Crystal; Case; Method; Remark; Result
the gas-phase silylation SiH3N(CH3)2 + SiH4 → CH3N(CH3)SiH2SiH3 + H2; -; transition-state theory with Eckart tunneling on CCSD(T)//ωB97X-D3(BJ); not checked against measurements; "log10 of the rate constant in cm³ molecule⁻¹ s⁻¹ (100 °C, high-pressure limit) -47.3; log10 of the rate constant in cm³ molecule⁻¹ s⁻¹ (200 °C, high-pressure limit) -40.3; log10 of the rate constant in cm³ molecule⁻¹ s⁻¹ (300 °C, high-pressure limit) -35.6; log10 of the rate constant in cm³ molecule⁻¹ s⁻¹ (400 °C, high-pressure limit) -32.3"
H_i in low-density a-InGaZnO₄ (ρ = 5.53 g/cm³); 168-atom sample no. 3; HSE06; "a learned potential made the glass; not checked against measurements; the RPA puts such levels lower in energy"; "transition level below conduction band (+1/-1, between each charge's most stable site, counting only the hydride at -1) -0.80 eV; transition level below conduction band (+1/-1, between each charge's most stable site) -0.50 eV"
isolated system of one neutral bromine atom and one neutral strontium atom; lowest electronic state found, relative to the separate atoms; scalar-relativistic CCSD(T); not checked against measurements; "interaction energy (0.35 Å apart) 5741.7 eV; interaction energy (0.4 Å apart) 3973.7 eV; interaction energy (0.45 Å apart) 2859.7 eV; interaction energy (0.5 Å apart) 2135.7 eV; interaction energy (0.6 Å apart) 1154.4 eV; interaction energy (0.7 Å apart) 664.6 eV"
gas-phase dissociation Te(NMe2)(OH) → Te(OH) + NMe2; -; B2GP-PLYP-D3(BJ)//ωB97X-D3(BJ); not checked against measurements; bond dissociation energy at 0 K 2.00 eV
SiBr₃Cl adsorbed on Si-terminated t-WSi₂(112); -; rev-vdW-DF2; -; "zero-point energy change on adsorption 0.02 eV; net Bader charge on the adsorbate -0.03 e; work function change on adsorption (one adsorbate per 1.24 nm²) -0.08 eV; highest harmonic wavenumber of the adsorbate 562 cm-1"
α-cristobalite SiO2(101) with 4.9 single silanols per nm²; "C atom (in C8H12HfNO2; bonded to 3 H and N; one of 2 alike) of the adsorbed product of the step O-Hf(C5H5)(NMe2)2* + HCOOH → O-Hf(C5H5)(NMe2)(O2CH)* + HNMe2 (earlier: HfCp(NMe2)3 binds at O-H and loses NMe2 as HNMe2), coverage 0.61 per nm²"; r²SCAN+rVV10; the product may have lower forms; "shortest bond length C-H 1.09 Å; longest bond length C-H 1.10 Å; bond length C-N 1.44 Å; height above the adsorbate-free surface's top heavy atom 2.5 Å"
gas-phase reaction Hf(MeCp)2(CH3)2 + cyclo[OSiH2OSiH2OSiH2] → Hf(OSiH2OSiH2OSiH2CH3)(MeCp)2(CH3); "second reactant: a molecular model of a siloxane ring of three Si; surface modeled: silica"; transition-state theory with Eckart tunneling on ωB97M-V//ωB97X-D3(BJ); not checked against measurements; "log10 of the reaction probability per collision (100 °C, high-pressure limit) -17.7; log10 of the reaction probability per collision (200 °C, high-pressure limit) -15.7; log10 of the reaction probability per collision (300 °C, high-pressure limit) -14.3; log10 of the reaction probability per collision (400 °C, high-pressure limit) -13.3"
(001)-oriented Si with an otherwise Cl-saturated 2×1 surface reconstruction; reaction GeH3Cl(g) → GeH3* + Cl* (dissociative adsorption) at the two atoms of one dimer (bare Si and bare Si), 2.36 nm² cell; HSE06-D3(BJ)//r²SCAN+rVV10; not checked against measurements; "adsorption energy before reaction (negative if bound) -1.03 eV; reaction energy (from the separated reactants to the product) -2.94 eV"
bixbyite indium sesquioxide; point defect Zn_In, C2-symmetric In site, charge -1, no free-carrier scattering, 1e20 defects/cm³; r²SCAN + T-matrix and Boltzmann transport; "this method missed its lab check on dopants that give free carriers; the defect's scattering is probably a little low"; "lattice thermal conductivity at 300 K (free paths limited by boundaries to 20 nm) 3.68 W/(m K); lattice thermal conductivity at 300 K (free paths limited by boundaries to 100 nm) 6.14 W/(m K); lattice thermal conductivity at 300 K (free paths limited by boundaries to 1000 nm) 10.3 W/(m K)"
the gas-phase dissociative ionization e⁻ + ReBr → Re + Br⁺ + 2 e⁻; -; ωB97M-V//ωB97X-D3(BJ); "not checked against measurements; includes a large, rough spin-orbit shift; a ground state's spin is unsure"; thermochemical threshold energy at 0 K 14.03 eV
rutile germanium oxide; interstitial Si diffusion, path: the lowest for long-range travel along one line, charge +4; r²SCAN; not checked against measurements; "migration barrier 0.82 eV; migration volume (positive if pressure raises the barrier) -0.6 Å³; slope of the migration barrier with tensile biaxial strain in the (001) plane 29 meV/%; slope of the migration barrier with tensile strain under uniaxial stress along [100] 8 meV/%"
amorphous 1:1:4 indium-gallium-zinc oxide; "O atom (neighbours Zn at 1.91 Å (which has 4 O), Zn at 1.96 Å (4 O), Zn at 2.00 Å (4 O), Zn at 2.11 Å (4 O); 3.46 Å from the defect) at an O vacancy holding one H (charge +1; as H on metal; the missing O was bonded to 4 Zn; nearest metals Zn at 2.1 Å, Zn at 2.3 Å, Zn at 2.4 Å, Zn at 2.6 Å and Zn at 3.3 Å)"; r²SCAN; "such values missed their lab check; a learned potential made the glass; includes a lasting rearrangement of the glass"; "quadrupole coupling C_Q of ¹⁷O 1.90 MHz; field-gradient asymmetry η 0.20"